r2SCAN gives Pt$_3$RhW [C2/c, #15] a L* (CIELAB colour) of 86, a CIELAB a* of -1, a colour coordinate b* of 0.00 and a chroma C* of 1.